DFT results

compound, space group, system, functional, remark, m_e* [mₑ]
tetragonal Y2CH2, "I-4m2, no. 119", -, mBJ, -, 6.51
PbTi2SiO8, P3m1, at 3 GPa, PBEsol, -, 0.83
monoclinic Al4 S3 Se1, "Pm, no. 6", -, PBE, -, 1.00
tetragonal Be1 O4 Te1, "I-4, no. 82", -, LDA, -, 0.65
MnCl2, C2/m, -, r2SCAN, doubtful, 1.84
MgZn2N2, P-3m1, -, r2SCAN, -, 0.11
Bi2 Te3, -, "2D sheet, +2% uniaxial strain along a shortest lattice vector", PBEsol, -, 0.09
Ge2SbScTe5, P3m1, -, r2SCAN, -, 0.19